DFT results

r²SCAN+D3(BJ) predicts that Ag1 H1 Se1 in Aem2 (+1% biaxial strain in the (100) plane) has a unit-cell edge length a of 6.707 Å, a cell parameter along the b axis of 6.010 Å, a unit-cell parameter c of 6.018 Å, a mass density of 5.143 g/cm3, a mean nearest-neighbor separation of 1.817 Å and a d_min(H–first shell) of 1.471 Å.

DFT (r2SCAN) predicts that Cu1 Hf1 In1 Pd1 in Imm2 has a unit-cell edge length a of 4.561 Å, a cell parameter along the b axis of 4.564 Å, a unit-cell parameter c of 6.468 Å, a mass density of 11.43 g/cm3, a mean nearest-neighbor separation of 2.794 Å and a mean bond length at the Cu site for 8-fold coordination of 2.796 Å.

DFT (PBEsol) gives NbIr in Cmcm a unit-cell edge length a of 2.873 Å, a cell parameter along the b axis of 10.02 Å, a unit-cell parameter c of 4.461 Å, a mass density of 14.76 g/cm3 and a mean nearest-neighbor separation of 2.597 Å. Experiment gives NbIr (L1_0, P4/mmm) a density of 15.2 g/cm³.

DFT (r2SCAN) gives Sr4NiPtCu2P4 in Imm2 (+2% biaxial strain in the (001) plane) a unit-cell edge length a of 4.115 Å, a cell parameter along the b axis of 18.04 Å, a unit-cell parameter c of 6.917 Å, a mass density of 5.532 g/cm3, a mean nearest-neighbor separation of 2.588 Å and a d_min(P–first shell) of 2.208 Å.

DFT (r2SCAN) predicts that C1 O1 Zr2 in R3̄m has a unit-cell edge length a of 3.281 Å, a unit-cell parameter c of 16.29 Å, a mass density of 6.903 g/cm3, a mean nearest-neighbor separation of 2.300 Å, a d_min(C–first shell) of 2.268 Å and a largest C–ligand distance in the first coordination shell of 2.268 Å.

DFT (PBEsol) gives In3AlP3As in Amm2 a unit-cell edge length a of 4.124 Å, a cell parameter along the b axis of 8.224 Å, a unit-cell parameter c of 11.65 Å, a mass density of 4.533 g/cm3, a mean nearest-neighbor separation of 2.465 Å and a mean bond length at the In site for 4-fold coordination of 2.552 Å.

DFT (r2SCAN) gives La6InAgZn4 in I4/mmm (-1.2% uniaxial strain along [001]) a unit-cell edge length a of 5.387 Å, a unit-cell parameter c of 22.64 Å, a mass density of 6.659 g/cm3, a mean nearest-neighbor separation of 3.266 Å, a d_min(Ag–first shell) of 3.377 Å and a largest Ag–ligand distance in the first coordination shell of 3.848 Å.

DFT (r2SCAN) predicts that Cu2 S1 Te1 in P4̄m2 has a unit-cell edge length a of 3.810 Å, a unit-cell parameter c of 5.689 Å, a mass density of 5.765 g/cm3, a mean nearest-neighbor separation of 2.308 Å, a d_min(S–first shell) of 2.228 Å and a largest S–ligand distance in the first coordination shell of 2.228 Å.